Calculated properties

Crystal	Symmetry	Functional	Computed band gap in the presence of spin-orbit coupling [eV]
orthorhombic MnRhPtGa	Pmmm	r2SCAN meta-GGA	0.00